Simulation summary

When O on Cu(111) under +1% strain is calculated with HSE06 (free layers: 2, k points: 12, layers: 4), the ΔE_ads(O, θ = 1/4 ML) is -1.18 eV, the differential O adsorption energy from 1/4 to 1/2 ML is 0.191 eV and the differential Ead of O (θ from 1/2 to 1 ML) is 1.69 eV.